Calculations on SiMe3(NMe2) adsorbed on AlN(10-10), with one OH on each top Al and one H on each top N (undissociated, 1.08 molecules/nm²) with r²SCAN+rVV10 (remark: the surface is metastable, as it has a lower form) yield an adsorption-induced deformation energy of the surface of 0.13 eV, an adsorbate strain energy (distortion/interaction analysis) of 0.03 eV, an interaction energy of adsorbate and substrate frozen in their adsorbed geometries of -0.90 eV and a nonlocal correlation contribution to the adsorption energy (dispersion) of -0.41 eV.
With r²SCAN+rVV10, we obtain for Br adsorbed on the clean m-HfO2(-111) surface (surface coverage 0.76 /nm²) an adsorption-induced deformation energy of the surface of 0.37 eV, an interaction energy of adsorbate and substrate frozen in their adsorbed geometries of -1.67 eV, a nonlocal correlation contribution to the adsorption energy (dispersion) of -0.21 eV, an adsorption ΔZPE of 0.02 eV and an ω_max of the adsorbate (harmonic) of 178 cm⁻¹.
Calculations on Ga(CH3)3 on the clean Nb (110) face (undissociated, 0.81 molecules/nm²) with r²SCAN+rVV10 (remark: at best metastable, as a reacted form is lower in r2SCAN+rVV10) yield an adsorption-induced deformation energy of the surface of 0.41 eV, an adsorbate strain energy (distortion/interaction analysis) of 1.68 eV, an interaction energy of adsorbate and substrate frozen in their adsorbed geometries of -4.06 eV and a nonlocal correlation contribution to the adsorption energy (dispersion) of -0.48 eV.
With r²SCAN+rVV10, we obtain for dicobalt hexacarbonyl tert-butylacetylene adsorbed on bare RuAl(110) (undissociated, 1.00 molecules/nm²) (remark: partly dissociated, with a bond stretched by over 18%; at best metastable, as a reacted form is lower in r2SCAN+rVV10) an adsorption-induced deformation energy of the surface of 0.88 eV, an adsorbate strain energy (distortion/interaction analysis) of 8.22 eV, an interaction energy of adsorbate and substrate frozen in their adsorbed geometries of -15.43 eV and a nonlocal correlation contribution to the adsorption energy (dispersion) of -1.51 eV.
With r²SCAN+rVV10, we obtain for SiH2I2 adsorbed on monolayer WSe2 (freestanding) (undissociated, 0.66 molecules/nm²) an adsorption-induced deformation energy of the surface of 0.00 eV, an adsorbate strain energy (distortion/interaction analysis) of 0.00 eV, an interaction energy of adsorbate and substrate frozen in their adsorbed geometries of -0.43 eV, a nonlocal correlation contribution to the adsorption energy (dispersion) of -0.33 eV, an adsorption ΔZPE of 0.01 eV and an ω_max of the adsorbate (harmonic) of 2256 cm⁻¹.
With r²SCAN+rVV10, we obtain for SiMe3(NMe2) adsorbed on bare zinc-blende ZnS(110) (undissociated, 0.82 molecules/nm²) an adsorption-induced deformation energy of the surface of 0.47 eV, an adsorbate strain energy (distortion/interaction analysis) of 0.22 eV, an interaction energy of adsorbate and substrate frozen in their adsorbed geometries of -1.80 eV and a nonlocal correlation contribution to the adsorption energy (dispersion) of -0.46 eV.
With r²SCAN+rVV10, we obtain for hexafluorobutadiene adsorbed on GaN(0001), with OH on three in four of the top Ga atoms and H2O on the rest (undissociated, 0.95 molecules/nm²) (remark: the slab has an unscreened polarization field; the surface is metastable, as it has a lower form; at best metastable, as a reacted form is lower in r2SCAN+rVV10) an adsorption-induced deformation energy of the surface of 0.01 eV, an adsorbate strain energy (distortion/interaction analysis) of 0.07 eV, an interaction energy of adsorbate and substrate frozen in their adsorbed geometries of -0.59 eV and a nonlocal correlation contribution to the adsorption energy (dispersion) of -0.34 eV.
With r²SCAN+rVV10, we obtain for SiH(NMe2)3 adsorbed on α-cristobalite SiO2(101) with 4.9 F per nm² (undissociated, 0.61 molecules/nm²) an adsorption-induced deformation energy of the surface of 0.01 eV, an adsorbate strain energy (distortion/interaction analysis) of 0.01 eV, an interaction energy of adsorbate and substrate frozen in their adsorbed geometries of -0.64 eV and a nonlocal correlation contribution to the adsorption energy (dispersion) of -0.44 eV.
Calculations on N2 adsorbed on Si(111), with one Cl on each top Si atom (coverage 0.87 per nm², intact) with r²SCAN+rVV10 yield an adsorption-induced deformation energy of the surface of 0.00 eV, an adsorbate strain energy (distortion/interaction analysis) of 0.00 eV, an interaction energy of adsorbate and substrate frozen in their adsorbed geometries of -0.08 eV, a nonlocal correlation contribution to the adsorption energy (dispersion) of -0.06 eV, an adsorption ΔZPE of 0.01 eV and an ω_max of the adsorbate (harmonic) of 2426 cm⁻¹.
With r²SCAN+rVV10, we obtain for PH3-adsorbed slab of hydroxylated tetragonal SrTiO3(001), SrO-ended, with 3.3/nm² OH bridging pairs of Sr and 3.3/nm² lattice OH (undissociated, 0.83 molecules/nm²) (remark: the real surface's reconstruction is left out; the surface is metastable, as it has a lower form) an adsorption-induced deformation energy of the surface of 0.03 eV, an adsorbate strain energy (distortion/interaction analysis) of 0.01 eV, an interaction energy of adsorbate and substrate frozen in their adsorbed geometries of -0.46 eV, a nonlocal correlation contribution to the adsorption energy (dispersion) of -0.17 eV, an adsorption ΔZPE of 0.05 eV and an ω_max of the adsorbate (harmonic) of 2387 cm⁻¹.
With r²SCAN+rVV10, we obtain for SiMe3Cl adsorbed on β-Si3N4(10-10) with 4.5 NH2 and 4.5 NH per nm² (undissociated, 0.76 molecules/nm²) an adsorption-induced deformation energy of the surface of 0.02 eV, an adsorbate strain energy (distortion/interaction analysis) of 0.01 eV, an interaction energy of adsorbate and substrate frozen in their adsorbed geometries of -0.63 eV and a nonlocal correlation contribution to the adsorption energy (dispersion) of -0.37 eV.
With r²SCAN+rVV10, we obtain for MoCl5 adsorbed on bare Pd(111) (coverage 0.95 per nm², intact) an adsorption-induced deformation energy of the surface of 0.08 eV, an adsorbate strain energy (distortion/interaction analysis) of 2.05 eV, an interaction energy of adsorbate and substrate frozen in their adsorbed geometries of -6.14 eV, a nonlocal correlation contribution to the adsorption energy (dispersion) of -0.94 eV, an adsorption ΔZPE of 0.00 eV and an ω_max of the adsorbate (harmonic) of 369 cm⁻¹.
Calculations on NH2 on clean amorphous Al2O3 (undissociated, 0.90 molecules/nm²) with r²SCAN+rVV10 (remark: one small patch, and a learned potential made the glass) yield an adsorption-induced deformation energy of the surface of 0.43 eV, an adsorbate strain energy (distortion/interaction analysis) of 0.03 eV, an interaction energy of adsorbate and substrate frozen in their adsorbed geometries of -2.18 eV, a nonlocal correlation contribution to the adsorption energy (dispersion) of -0.08 eV, an adsorption ΔZPE of 0.16 eV and an ω_max of the adsorbate (harmonic) of 3595 cm⁻¹.
Calculations on SiH2Cl2 adsorbed on bare monoclinic ZrO2(001) (coverage 0.93 per nm², intact) with r²SCAN+rVV10 (remark: the surface is metastable, as it has a lower form; at best metastable, as a reacted form is lower in r2SCAN+rVV10; a bond of the surface opens) yield an adsorption-induced deformation energy of the surface of 1.96 eV, an adsorbate strain energy (distortion/interaction analysis) of 3.48 eV, an interaction energy of adsorbate and substrate frozen in their adsorbed geometries of -7.75 eV, a nonlocal correlation contribution to the adsorption energy (dispersion) of -0.46 eV, an adsorption ΔZPE of 0.06 eV and an ω_max of the adsorbate (harmonic) of 2308 cm⁻¹.
With r²SCAN+rVV10, we obtain for the RuO4/β-Ga2O3(010) adsorption system, bare surface (undissociated, 0.73 molecules/nm²) (remark: the gap nearly closes, so it's sensitive to the cell and method; the surface is metastable, as it has a lower form) an adsorption-induced deformation energy of the surface of 0.83 eV, an adsorbate strain energy (distortion/interaction analysis) of 1.20 eV, an interaction energy of adsorbate and substrate frozen in their adsorbed geometries of -3.94 eV, a nonlocal correlation contribution to the adsorption energy (dispersion) of -0.34 eV, an adsorption ΔZPE of 0.02 eV and an ω_max of the adsorbate (harmonic) of 959 cm⁻¹.
Calculations on Ti(OiPr)4 adsorbed on Si0.5Ge0.5(100), with OH on each dimer's Si and H on its Ge, on alternate sides of the row (undissociated, 0.41 molecules/nm²) with r²SCAN+rVV10 (remark: one random arrangement of the alloy) yield an adsorption-induced deformation energy of the surface of 0.16 eV, an adsorbate strain energy (distortion/interaction analysis) of 0.11 eV, an interaction energy of adsorbate and substrate frozen in their adsorbed geometries of -1.57 eV and a nonlocal correlation contribution to the adsorption energy (dispersion) of -0.61 eV.